Compound	Symmetry	Case	Theory	Total magnetic moment per atom [μB/atom]
AgNiO2	C2/c	(001) surface, 7.4 Å film	PBEsol	0.24